Formula & Theory & C-C distance in the transition state (breaking bond) [Å] & Magnitude of the transition state's imaginary frequency (rigid slab) [cm-1] & Net Bader charge on the adsorbate in the transition state [e] & Zero-point correction to the forward barrier [eV] \\
\hline
reaction CCCC* → 2 C2* on Sc/Si-terminated ScSi(010) (axes c < a < b) & rev-vdW-DF2 & 1.92 & 404 & -3.73 & -0.08 \\